{"compound": "loss of NH2 from Mn(NH2)(CO)3 to give Mn(CO)3 in the gas phase", "method": "r²SCAN-D4//ωB97X-D3(BJ)", "remark": "not checked against measurements; the double hybrid and the other functionals disagree", "ΔE_diss(0 K) [eV]": 3.43}
{"compound": "solid Fe(C16H21N) (C16H21N has SMILES CCCCN(Cc1ccc[cH-]1)C[c-]1cccc1)", "system": "molecular crystal in the P21/c structure, primitive cell of 4 formula units", "method": "rev-vdW-DF2", "remark": "this method missed its lab check on differences between like compounds; this functional's sublimation energies depend on the pseudopotentials", "ΔE_sub (static, no vibrations) [kJ/mol]": 114.1, "ΔH_subl at 298 K (est., static energy less 2RT) [kJ/mol]": 109.2, "negative of the intermolecular contribution to the lattice energy (−U_inter) [kJ/mol]": 119.5, "negative of the monomer deformation energy in the crystal (−E_def) [kJ/mol]": -5.4}
{"compound": "one N atom on suspended graphene with a hexagonal hexavacancy whose 6 edge carbons are substituted with O", "method": "transition-state theory on HSE06-D3(BJ) on r²SCAN+rVV10 geometries", "remark": "not checked against measurements; bonds of the sheet break open; only between two bound sites, not for getting free; leaving the opening costs more; rough, by a factor of ten or more; no tunnelling", "log10 of the rate constant in s⁻¹ for crossing the barrier through the sheet from the landing site at 25 °C": 5.4, "log10 of the rate constant in s⁻¹ for crossing the barrier through the sheet from the landing site at 400 °C": 9.7}
{"compound": "CH3C(O)2CHC(CH2)O adsorbate on Ir(100)", "method": "rev-vdW-DF2", "net Bader charge of the adsorbate [e]": -1.29, "ΔWF on adsorption, 1.19 nm² per adsorbate [eV]": -0.77, "highest unscaled harmonic adsorbate frequency ω_max [cm⁻¹]": 3078}
{"compound": "beta-trisilicon tetranitride", "system": "B-for-Si substitution complexed with antisite Si on the N sublattice, nitrogen site having 3 silicon neighbours, mean distance 1.73 Å, excess of spin-up over spin-down worth 0 μB at charge 0 and 1 μB at charge -1", "method": "DD-r²SCAN", "remark": "the same atoms are lower as another defect; one charge is never the lowest (negative U); such values missed their lab check", "lattice relaxation energy in charge state 0, starting from the relaxed structure of charge state -1 [eV]": 1.12, "Huang–Rhys factor for lattice relaxation after the charge-state change -1 → 0, evaluated in charge state 0": 21, "effective vibrational quantum ħΩ at charge 0 along the generalized coordinate Q between charge states 0 and -1 [meV]": 48, "lattice relaxation energy in charge state -1, starting from the relaxed structure of charge state 0 [eV]": 1.60, "Huang–Rhys factor for lattice relaxation after the charge-state change 0 → -1, evaluated in charge state -1": 40, "effective vibrational quantum ħΩ at charge -1 along the generalized coordinate Q between charge states 0 and -1 [meV]": 36}
{"compound": "ferroelectric LiTaO3", "space_group": "R3c", "system": "Br on O's site", "method": "r²SCAN with HSE06 band edges + a polaron self-interaction correction", "remark": "the host's gap is unsure; this method missed its lab check", "(+/0) level relative to the valence band maximum [eV]": 4.93, "(+/0) level's depth below the conduction band minimum [eV]": 0.50}
{"compound": "gaseous VH4", "system": "name: vanadium tetrahydride", "method": "binary-encounter-Bethe (BEB) theory on Hartree-Fock orbitals with an ωB97M-V threshold", "remark": "not checked against measurements", "⟨σ_ion v⟩ for Maxwellian electrons at kT_e = 2 eV [m³/s]": 1.1e-16}
{"compound": "adsorbate-free Ta(110)", "system": "surface Ta atom (bonded to H and 10 Ta; level with the adsorbate-free surface's top heavy atom; one of 2 alike) beside the adsorbed product of the step BH3 → BH2* + H*, at a coverage of 0.81/nm²", "method": "r²SCAN+rVV10", "remark": "the product may have lower forms", "length of the Ta–H bond [Å]": 2.00, "lower end of the Ta–Ta bond-length range [Å]": 2.77, "d_max(Ta–Ta) [Å]": 3.30}
{"compound": "gaseous SeEtCl", "system": "name: chloro(ethyl)selenium", "method": "binary-encounter-Bethe (BEB) theory on G0W0 levels//ωB97X-D3(BJ)", "remark": "not checked against measurements", "total ionisation cross section σ_ion for 10 eV electrons [Å²]": 0.283, "total ionisation cross section σ_ion for 12 eV electrons [Å²]": 0.865, "total ionisation cross section σ_ion for 15 eV electrons [Å²]": 2.56, "total ionisation cross section σ_ion for 20 eV electrons [Å²]": 5.84, "total ionisation cross section σ_ion for 30 eV electrons [Å²]": 10.3, "total ionisation cross section σ_ion for 50 eV electrons [Å²]": 13.5}
{"compound": "a shorted capacitor of polar (Pca21) Hf0.5Zr0.5O2 (111) between Rh(111) electrodes", "system": "6 cation planes thick, ordered alloy, fcc Rh strained to fit the film, abrupt single-domain model, polarization counted from cubic fluorite, polarized from bottom to top, with one O vacancy just above cation plane 4 from the bottom (by its place in the cubic fluorite), on a site that is threefold in the bulk, one per 45 Å², neutral cell", "method": "PBEsol on r²SCAN+rVV10 geometries", "remark": "not checked against measurements; includes a local reversal of the film's polarization; the defect may be spread over several sites; includes a change in the film far from the defect; includes a slide or shear of the stack; includes the electrode's rearranging", "formation energy of a vacancy with respect to O2 at 0 K, without correction [eV]": 4.52}
{"compound": "amorphous InGaO_x (In/Ga = 2/1)", "system": "In atom (bonded to 6 O; 3.90 Å from the defect) at an O vacancy (charge 0; the missing O was bonded to 1 In and 2 Ga; nearest metals Ga at 1.5 Å, In at 2.1 Å, Ga at 2.1 Å, In at 3.0 Å and In at 3.5 Å)", "method": "HSE06 on r²SCAN geometries", "remark": "such values missed their lab check, which had only other elements; a learned potential made the glass", "quadrupole coupling constant C_Q of ¹¹⁵In [MHz]": -128}
{"compound": "Cu_6 on clean InP(110)", "system": "adsorbed without reacting with the surface", "method": "HSE06+D3(BJ)//r²SCAN+rVV10", "remark": "the same calculation in r2SCAN+rVV10 missed its lab check; may include a change of the surface itself; an atom lies within the surface; the two forms lie at unlike depths, so it's no preference of shape; rests on an intact structure that is metastable against reacting with the surface; the flat form isn't level", "E(heaped or upright) − E(flat-lying) [eV]": 0.09}
{"compound": "zirconium(III) nitride", "space_group": "Fm-3m", "system": "random substitution of zirconium by titanium, defect-to-lattice-site ratio 2.9:100, corresponding to 6% of the zirconium positions", "method": "LDA on PBEsol geometries", "N(E_F) [states/(eV atom)]": 0.34}
{"compound": "scandium trialuminide", "space_group": "Pm-3m", "system": "random substitution of aluminum by ruthenium, defect-to-lattice-site ratio 2.9:100, corresponding to 4% of the aluminum positions", "method": "r²SCAN on PBEsol geometries", "N(E_F) [states/(eV atom)]": 0.35}
{"compound": "SiH3SiHSiH3 adsorbed on Ru/Si-terminated CsCl-type RuSi(110) precovered with 3.1 PF3 per nm²", "system": "supercell area of 0.97 nm²", "method": "RPBE//rev-vdW-DF2", "remark": "the same calculation in rev-vdW-DF2 missed its lab check on clean surfaces; an adsorbate has partly split; an adsorbed state may be short-lived", "formation energy referenced to gas-phase SiH4 and H2 [eV]": -0.12}
{"compound": "GaAlAs2 (P-4m2) with Cd on 3.12% of the Ga sites (3.4×10²⁰ cm⁻³)", "system": "ordered alloy, periodic array of neutral dopants, at the undoped r2SCAN lattice, no spin-orbit coupling", "method": "TASK on r²SCAN geometries", "remark": "not checked against measurements", "band velocity at the Fermi surface normalized to the undoped band's (corrected for the dopant array's band folding)": 0.90, "spectral weight of the unfolded band at the Fermi surface [%]": 78, "fraction of the band's weight on cadmium at the Fermi surface [%]": 4.2, "contribution of the replaced host atom to the band at the Fermi surface before doping [%]": 0.4}
{"compound": "the gas-phase ion-pair formation e⁻ + NbCl5(OMe2) → NbCl5⁻ + Me2O⁺ + e⁻", "method": "r²SCAN-D4//ωB97X-D3(BJ)", "remark": "not checked against measurements", "thermodynamic threshold (T = 0 K) [eV]": 7.23}
{"compound": "the transition state of the gas-phase protolysis TaH3Cp2 + PH3 → TaH3(PH2)Cp + CpH", "system": "singlet path", "method": "ωB97X-D3(BJ)", "imaginary frequency magnitude [cm⁻¹]": 876, "net charge of the first reactant fragment from Hirshfeld population analysis [e]": 0.04}
{"compound": "β-carborundum", "system": "Ge-for-C substitution, charge state q = 0", "method": "r²SCAN + T-matrix", "remark": "not checked against measurements", "frequency of the lowest phonon-scattering resonance, sharp or broad, determined from scattering phase shifts [THz]": 5.4}
{"compound": "an adlayer of N(CH3)2 on Al/Ru-terminated RuAl(110)", "system": "1.01 nm² cell", "method": "RPBE//rev-vdW-DF2", "remark": "not checked against measurements; at best metastable in rev-vdW-DF2; a forced packing, past saturation", "average formation energy per adsorbate at a coverage of 7.9 nm⁻², relative to gas-phase CH4, NH3 and H2 [eV]": 5.38}
{"compound": "monoclinic zirconium(IV) oxide", "system": "Nb-for-Zr substitution complexed with an O vacancy defect, charge -2, spin 1/2, on the O site with 4 Zr at a mean 2.21 Å, about C1 symmetry, nucleus: Zr with 7 O at 2.05 to 2.28 Å, 3.47 Å from the atom with the most spin", "method": "HSE", "spin density integrated over the atom's Voronoi cell [electrons]": 0.002, "s contribution to the site's PAW-sphere spin magnetisation [electrons]": 0.002, "d contribution to the site's PAW-sphere spin magnetisation [electrons]": 0.001}
{"compound": "dissociation of adsorbed C2H6 into C2H5* and H* on Si-terminated Mo5Si3(110)", "method": "harmonic transition-state theory on r²SCAN+rVV10//rev-vdW-DF2", "remark": "the same calculation in rev-vdW-DF2 missed its lab check on barriers; the barrier may be too low, as DFT didn't follow the whole path", "log10 of the forward rate coefficient in s⁻¹ at 200 °C": 0.8, "log10 of the forward rate coefficient in s⁻¹ at 300 °C": 2.5, "log10 of the forward rate coefficient in s⁻¹ at 400 °C": 3.7, "log10 of the backward rate constant in site⁻¹ s⁻¹ at 300 °C and unit coverages": 1.0, "reactive sticking coefficient at 300 °C (log10)": -9.1}
{"compound": "bare Rh(111) substrate", "system": "ordered monolayer of the carboxylic acid C11H5F17O2 (R-COOH → RCOO* + ½ H2, R = 1H,1H,2H,2H-perfluorodecyl)", "method": "BEEF-vdW on rev-vdW-DF2 geometries", "remark": "this kind of calculation missed its lab check", "optimal packing density among 2.3, 2.68 and 3.22 (lowest energy per molecule) [molecules/nm²]": 2.68}
{"compound": "substitutional Se on the S site in a freestanding puckered SnS monolayer", "method": "r²SCAN+rVV10", "thermodynamically stable charge state with the Fermi level at mid-gap [e]": 0.00}
{"compound": "adsorbate-free W(110)", "system": "band of the antisymmetric C-H stretch of CH2 bonded to C and Ru (2 modes per cell) at the reacting site after the step Ru(dmbd)(CO)3 → Ru(dmbd)(CO)2* + CO* (dmbd = 2,3-dimethylbutadiene), 1.1 nm² surface cell", "method": "GGA-PBEsol", "remark": "such values missed their lab check in r2SCAN+rVV10; the product may have lower forms", "ω_harm (intensity-weighted mean) [cm⁻¹]": 3124}
{"compound": "bare Ru(0001)", "system": "ordered monolayer of the carboxylic acid C7H5F9O2 (R-COOH → RCOO* + ½ H2, R = 1H,1H,2H,2H-perfluorohexyl), 3.17 molecules per nm², 2 per cell", "method": "rev-vdW-DF2", "tail gauche bond count [per cell]": 0, "mean count of surface attachment bonds [per molecule]": 2, "mean O_ads–Ru_surf bond length [Å]": 2.10}
{"compound": "Ta5N6", "space_group": "P63/mcm", "system": "interstitial F diffusion, direction of minimum diffusivity, lying in the (001) plane", "method": "r²SCAN + harmonic transition-state theory", "remark": "not checked against measurements; the real crystal is probably full of vacancies, unlike this ideal one; one saddle of the network is mostly a move of host atoms, with an assumed prefactor; most of the impurity would be trapped at vacancies, so a measured diffusivity would be lower", "log₁₀ D (D in m²/s) at 100 °C": -53.1, "log₁₀ D (D in m²/s) at 400 °C": -32.5, "log₁₀ D (D in m²/s) at 800 °C": -22.9, "activation energy for diffusion from the Arrhenius slope at 400 °C [eV]": 3.42, "common logarithm of the diffusion frequency factor D₀ in m²/s at 400 °C": -6.8}
{"compound": "MoF5 on Mo3Si(110) with Si termination and an Mo precoverage of 17.7 per nm²", "system": "supercell area of 1.35 nm²", "method": "RPBE//rev-vdW-DF2", "remark": "the same calculation in rev-vdW-DF2 missed its lab check on clean surfaces; an adsorbed state may be short-lived; it may split as it lands", "adsorption energy (negative values indicate binding) [eV]": -4.39}
{"compound": "solid C8H18Ge2 (SMILES [CH3][Ge]([CH3])([CH3])[C]#[C][Ge]([CH3])([CH3])[CH3])", "system": "hypothetical molecular crystal, P21/c, primitive cell containing 2 f.u., structure prototype: the Si analog", "method": "r²SCAN-D4//rev-vdW-DF2", "remark": "the same calculation in rev-vdW-DF2 missed its lab check on differences between like compounds; melting and decomposition are ignored; a very soft mode may overstate the entropy and pressure", "log10(p_vap/Pa) at -50 °C": -0.1}
{"compound": "Si(100)-(2×1) with the dangling bond of every dimer atom saturated by one F", "system": "N atom (in C6H18N3Ti; bonded to 2 C and Ti; one of 3 alike) of reacted Ti(NMe2)4 (split into C6H18FN3Ti (with F from the slab, with no bond to the surface) and C2H6N (on Si)), at a coverage of 0.85/nm²", "method": "r²SCAN+rVV10", "remark": "other products may be lower", "shortest N–C bond length [Å]": 1.44, "largest bond length d(N–C) [Å]": 1.45, "length of the N–Ti bond [Å]": 1.88, "height relative to the topmost heavy atom of the surface before adsorption [Å]": 2.8}
{"compound": "wurtzite zinc monoxide", "space_group": "P63mc", "system": "Ni-for-Zn substitution, total magnetic moment 3 μB for q = +1 and 2 μB for q = 0", "method": "r²SCAN", "remark": "the carrier changes its orbital on the way; such barriers missed their lab check, and real ones can be far lower", "E_b (Marcus), electron capture, q = +1 [eV]": 0.00, "classical hole capture barrier at charge 0 from the configuration coordinate diagram [eV]": 0.00, "Marcus barrier for valence-band hole capture by the 0 charge state [eV]": 0.00}
{"compound": "RP-phase Sr5Ti4O13 with 1 Hf_Ti per 2 f.u.", "system": "stress-free, space group C2, the ideal Ruddlesden-Popper cell's axes a ≤ b, single domain at 0 K and fixed strain", "method": "r²SCAN+rVV10 with PBEsol's Born charges and ε∞", "remark": "this method missed its lab check; a very soft mode makes the permittivity uncertain along one axis; functionals disagree on whether it's polar", "static relative permittivity ε_r (lowest principal value)": 53.8, "middle eigenvalue of the static dielectric tensor": 459, "static dielectric constant ε_s (largest principal component)": 510}